DFT results

Calculations on rhombohedral NaSH in #160 with DD-RSH-CAM yield a calculated energy gap of 6.0 eV.

Calculations on monoclinic sodium gallium sulfide Na2Ga2S3 in #12 with DD-RSH-CAM with spin-orbit coupling yield a calculated DD-RSH-CAM E_g(min. direct) − E_g(fundamental) of 0.00 eV.

Calculations on monoclinic Te2Se in #5 with r²SCAN with independent particles and G0W0's gap, at long wavelengths yield an independent-particle birefringence Δn in the long-wavelength limit of 0.958 and a static refractive index in the independent-particle approximation of 4.61.

Calculations on ScNiP in Pnma with r²SCAN, from the Fermi surface yield a mean plasma frequency of 0.73 eV.